{"compound": "splitting of Al(CH3)3F* into Al(CH3)2F* and CH3* on the Al3Ti(110) surface with aluminum as the outermost layer", "method": "harmonic transition-state theory on optB88-vdW//rev-vdW-DF2", "remark": "the same calculation in rev-vdW-DF2 missed its lab check on barriers", "log10 of the forward rate constant in s⁻¹ (200 °C)": 9.7, "log10 of the forward rate constant in s⁻¹ (300 °C)": 10.2, "log10 of the forward rate constant in s⁻¹ (400 °C)": 10.5, "log10 of the backward rate constant in s⁻¹ (300 °C, per site at unit coverages)": 7.4}
{"compound": "CH3NH2(ads) → CH2NH2(ads) + H(ads) on TiSi(210) (Si termination, b < c < a setting)", "method": "harmonic transition-state theory on optB88-vdW//rev-vdW-DF2", "remark": "the same calculation in rev-vdW-DF2 missed its lab check on barriers", "log10 of the forward rate constant in s⁻¹ (200 °C)": 0.0, "log10 of the forward rate constant in s⁻¹ (300 °C)": 2.1, "log10 of the forward rate constant in s⁻¹ (400 °C)": 3.7, "log10 of the backward rate constant in s⁻¹ (300 °C, per site at unit coverages)": 8.0, "log10 of the reaction probability per collision from the gas (300 °C)": -2.7}
{"compound": "CH3C(C)C(C)CH3* → CH3C(C)CCH3* + C* on Ru(0001)", "method": "harmonic transition-state theory on rev-vdW-DF2", "remark": "this method missed its lab check on barriers", "log10 of the forward rate constant in s⁻¹ (200 °C)": -0.1, "log10 of the forward rate constant in s⁻¹ (300 °C)": 2.2, "log10 of the forward rate constant in s⁻¹ (400 °C)": 3.8, "log10 of the backward rate constant in s⁻¹ (300 °C, per site at unit coverages)": 4.6}
{"compound": "scission of surface-bound CH2C(O)CHCHCHCHCH into surface-bound CH2C(O)CHCHCH and C2H2 on Mo(110)", "method": "harmonic transition-state theory on RPBE//rev-vdW-DF2", "log10 of the forward rate constant in s⁻¹ (200 °C)": 4.3, "log10 of the forward rate constant in s⁻¹ (300 °C)": 5.8, "log10 of the forward rate constant in s⁻¹ (400 °C)": 6.9, "log10 of the backward rate constant in s⁻¹ (300 °C, per site at unit coverages)": -3.0}
{"compound": "dissociation of adsorbed AlCl4 into AlCl3* and Cl* on Al-terminated θ-CuAl2(001)", "method": "harmonic transition-state theory on RPBE//rev-vdW-DF2", "log10 of the forward rate constant in s⁻¹ (200 °C)": 11.0, "log10 of the forward rate constant in s⁻¹ (300 °C)": 11.3, "log10 of the forward rate constant in s⁻¹ (400 °C)": 11.5, "log10 of the backward rate constant in s⁻¹ (300 °C, per site at unit coverages)": 8.6}
{"compound": "the reaction CH3NH* → CH3N* + H* on Si-terminated Mo5Si3(110)", "method": "harmonic transition-state theory on rev-vdW-DF2", "remark": "this method missed its lab check on barriers", "log10 of the forward rate constant in s⁻¹ (200 °C)": 1.6, "log10 of the forward rate constant in s⁻¹ (300 °C)": 3.6, "log10 of the forward rate constant in s⁻¹ (400 °C)": 5.0, "log10 of the backward rate constant in s⁻¹ (300 °C, per site at unit coverages)": -0.5}
{"compound": "reaction MoH2Cp2* → MoH2(Cp)* + (Cp)* on Si-terminated tetragonal MoSi2(112)", "method": "harmonic transition-state theory on r²SCAN+rVV10//rev-vdW-DF2", "remark": "the same calculation in rev-vdW-DF2 missed its lab check on barriers; DFT didn't follow the whole path", "log10 of the forward rate constant in s⁻¹ (200 °C)": 0.2, "log10 of the forward rate constant in s⁻¹ (300 °C)": 2.4, "log10 of the forward rate constant in s⁻¹ (400 °C)": 4.0, "log10 of the reaction probability per collision from the gas (300 °C)": -2.8}
{"compound": "reaction ring-C6* → chain-C6* on Si-terminated tetragonal WSi2(112)", "system": "chain-C6: a chain of bare carbon atoms, ring-C6: a ring of bare carbon atoms", "method": "harmonic transition-state theory on optB88-vdW//rev-vdW-DF2", "remark": "the same calculation in rev-vdW-DF2 missed its lab check on barriers; the surface itself rearranges; a pose that displaces a surface atom is lower", "log10 of the forward rate constant in s⁻¹ (200 °C)": 1.8, "log10 of the forward rate constant in s⁻¹ (300 °C)": 3.9, "log10 of the forward rate constant in s⁻¹ (400 °C)": 5.4}
{"compound": "cleavage of hydrogen from surface-bound AlHCl2, with AlCl2 and H both staying adsorbed, on RuAl(100) terminated by aluminum", "method": "harmonic transition-state theory on r²SCAN+rVV10//rev-vdW-DF2", "remark": "the same calculation in rev-vdW-DF2 missed its lab check on barriers", "log10 of the forward rate constant in s⁻¹ (200 °C)": -0.1, "log10 of the forward rate constant in s⁻¹ (300 °C)": 2.3, "log10 of the forward rate constant in s⁻¹ (400 °C)": 4.1, "log10 of the backward rate constant in s⁻¹ (300 °C, per site at unit coverages)": 11.1, "log10 of the reaction probability per collision from the gas (300 °C)": 0.0}
{"compound": "decomposition of adsorbed NH to H and N adatoms over nickel-terminated delta-Ni2Si(100) (lattice constants ordered b < a < c)", "method": "harmonic transition-state theory on optB88-vdW//rev-vdW-DF2", "remark": "the same calculation in rev-vdW-DF2 missed its lab check on barriers", "log10 of the forward rate constant in s⁻¹ (200 °C)": -1.2, "log10 of the forward rate constant in s⁻¹ (300 °C)": 1.4, "log10 of the forward rate constant in s⁻¹ (400 °C)": 3.2, "log10 of the backward rate constant in s⁻¹ (300 °C, per site at unit coverages)": 5.6}
{"compound": "the reaction SiF2CH3* → SiFCH3* + F* on Si-terminated NbSi2(10-12)", "method": "harmonic transition-state theory on rev-vdW-DF2", "remark": "this method missed its lab check on barriers", "log10 of the forward rate constant in s⁻¹ (200 °C)": 8.7, "log10 of the forward rate constant in s⁻¹ (300 °C)": 9.4, "log10 of the forward rate constant in s⁻¹ (400 °C)": 9.9, "log10 of the backward rate constant in s⁻¹ (300 °C, per site at unit coverages)": 11.3}
{"compound": "the reaction CH2N(CH2)CH2C(CH2)O* → CH2C(CH2)O* + CH2NCH2* on Cu(111)", "method": "harmonic transition-state theory on optB88-vdW//rev-vdW-DF2", "remark": "the same calculation in rev-vdW-DF2 missed its lab check on barriers", "log10 of the forward rate constant in s⁻¹ (200 °C)": 4.0, "log10 of the forward rate constant in s⁻¹ (300 °C)": 5.6, "log10 of the forward rate constant in s⁻¹ (400 °C)": 6.8, "log10 of the backward rate constant in s⁻¹ (300 °C, per site at unit coverages)": 4.5}